Simulation summary

According to ωB97X-D3(BJ), an intermediate of the gas-phase ligand exchange Rh(CH2CHCH2)(CO)2 + AlCl3 → RhCl(CO)2 + Al(CH2CHCH2)Cl2 (singlet, with both the old and the new bonds) has a Rh-C distance (bond that the reaction breaks) of 2.26 Å, a Rh-C Mayer bond order (bond that the reaction breaks) of 0.77, a Al-Cl distance (bond that the reaction breaks) of 2.25 Å, a Al-Cl Mayer bond order (bond that the reaction breaks) of 0.69, a Rh-Cl distance (bond that the reaction forms) of 2.41 Å and a Rh-Cl Mayer bond order (bond that the reaction forms) of 0.51.
At the r2SCAN+rVV10 level, wurtzite-structure GaN containing 8.33 at.% zinc and 4.17 at.% tantalum relative to total cations (stress-free, one quasi-random Ga42Zn4Ta2N48 cell) (remark: not checked against measurements) shows a lattice constant a of 3.195 Å and a lattice constant c of 5.192 Å.
At the HSE06 level, a Ti substitutional (Ti_Ge) in diamond-cubic Ge (in its lowest form at each charge) shows an isotropic principal value of the elastic dipole (positive if it expands the crystal) (charge 0) of 3.3 eV.
At the r2SCAN level, a freestanding NW (wire axis ∥ [001], D = 0.42 nm) of IrSi (Pnma) (6 atoms per repeat, as Ir3Si3) (remark: not checked against measurements; partly reconstructed from the ideal cut; magnetic here, unlike the bulk, perhaps spuriously) shows an excess energy over the bulk crystal (0 K) of 1.923 eV/atom and an excess energy per nominal surface area (0 K) of 2.26 J/m².
According to rev-vdW-DF2, the band of the O-H stretch of hydrogen-bonded OH bonded to two Hf (one mode per cell) at the reacting site after the step O-H* + SiMe3Cl → O-SiMe3* + HCl on hydroxylated (-111)-oriented monoclinic HfO2 surface with 2.3 × 10¹⁴ terminal and 2.3 × 10¹⁴ bridging OH per cm² (1.3 nm² cell) (remark: such values missed their lab check in r2SCAN+rVV10; the product may have lower forms) has a harmonic wavenumber of 3284 cm-1.
According to (RPA+rSE)@PBEsol//r2SCAN+rVV10, the reaction HCl(g) → HCl(surface, split or whole) on initially bare wurtzite ZnO(10-10) slab with 8.9 adsorbed HCl per nm² (1.34 nm² cell) (remark: not checked against measurements; a rebuilt layer, which a real surface needn't reach) has a mean reaction energy (from zero up to this coverage) of -1.53 eV.
According to r2SCAN, alpha-BW (I41/amd) (r2SCAN structure) has a mean Fermi velocity of 7.45 ×10⁵ m/s.
According to rev-vdW-DF2, an ordered monolayer of the thiol C6H6S (R-SH → RS* + ½ H2, R = phenyl) on unmodified copper (111) (5.21 molecules per nm², 2 per cell) (remark: this kind of calculation missed its lab check; without the metal adatoms that real thiolates bind) has a monolayer thickness (from the uncoated surface's top atom to the molecules', not counting H) of 6.0 Å.
According to HISS, a single N-for-O substitution in an amorphous InGaZnO4 model obtained by cooling at 270 K ps⁻¹ (at an O site originally bonded to Ga at 1.82 Å, In at 2.13 Å, In at 2.18 Å) (remark: a learned potential made the glass; not checked against measurements, and a related check on crystals missed; one site in one model) has a reaction energy of filling the O vacancy (negative if favourable) (from ½N2, charge 0 when empty and -1 when filled, Fermi level at the conduction band minimum) of 0.39 eV and a reaction energy of filling the O vacancy (negative if favourable) (from ½N2, charge +2 when empty and -1 when filled, Fermi level at the conduction band minimum) of -0.55 eV.
According to r2SCAN-D4//ωB97X-D3(BJ), the exchange reaction TaF5(g) + BCl3(g) → TaClF4(g) + BCl2F(g) (remark: not checked against measurements) has a transition-state enthalpy at 298 K (relative to the separated reactants, singlet path, step 2 of 2) of -29.6 kJ/mol.
At the a mean-field microkinetic model on RPBE//rev-vdW-DF2 (worse than guessing on published processes) level, PtSi growth on Si-terminated PtSi(011) (unit cell with b < a < c) by thermal ALD with Pt(CH2CHCH2)2 dosed first and SiH3CH3 second (doses: 10 Pa for 2 s then 100 Pa for 10 s, with 5 s purges) (remark: this model missed its lab check; growth from the precursor alone may be false; the model has no sink for the precursor's carbon, so any that stays limits growth; saturation is unsure, as dense layers rebuild the surface; no growth of PtSi; that may be false, as this functional puts deposition too far uphill) shows a net Pt growth per cycle (100 °C) of 0.00 atoms/nm² and a net Si growth per cycle (100 °C) of 0.00 atoms/nm².
At the rev-vdW-DF2 level, the reaction Ni(acac)2* + O* → Ni(CH3C(O)CHC(CH2)O)(acac)* + OH* on Ni(111) (acac: acetylacetonate) (remark: the barrier may be too low, as DFT didn't follow the whole path) shows a C-H distance in the transition state (breaking bond) of 1.48 Å, a H-O distance in the transition state (forming bond) of 1.14 Å, a magnitude of the transition state's imaginary frequency (rigid slab) of 892 cm-1, a net Bader charge on the adsorbate in the transition state of -1.62 e and a zero-point correction to the forward barrier of -0.15 eV.